Crystal, Space group, Theory, Remark, Hole mass (harmonic mean over directions) [m_e]
trigonal PbMnTeO6, No. 149, PBEsol, not the ground state; doubtful, 2.063